When a (101̄4) slab of BaZn(CO₃)₂ (No. 148) (O termination above O and CO, from the bulk band edges) is calculated with r2SCAN meta-GGA, the ionization potential is 6.35 eV.